Simulation summary

Formula & Symmetry & System & Method & Result \\
\hline
Ca3 Ga2 O6 & I4/mmm & +2% uniaxial strain along [100] & PET-OMat-S (machine-learned potential) & E$_{strain}$ 0.523 meV per atom; axial stress under uniaxial loading (tensile positive) 0.672 GPa \\
K2UO4 & I4/mmm & +1% biaxial strain in the (100) plane & MACE-MPA-0 (machine-learned potential) & E$_{strain}$ 1.449 meV per atom; half-trace of the in-plane stress tensor (compression negative) 1.222 GPa \\
Na2HgSiS3Se & Cm & - & DFT (r2SCAN) & formation energy per atom -0.9 eV/atom \\
GaAl4N2As3 & I-4m2 & - & DFT (PBEsol) & elastic Debye temperature θ$_D$ 450.4 K \\